Simulation summary

Q: What does GGA-PBEsol give for YTiTaO6 (P42nm)?
A: The conduction-band effective mass is 1.91 mₑ.

Task: estimate the revTPSS result for La₂ScAlSe₆ (Fm-3m, no. 225).
Answer: conduction-band effective mass 0.44 mₑ